DFT results

formula	space group	theory	energy of mixing from KCoSe2 and CsCoSe2 in the R-3m structure [meV/atom]
cesium potassium cobalt selenide (CsK2Co3Se6)	#12	DFT (LDA)	8.164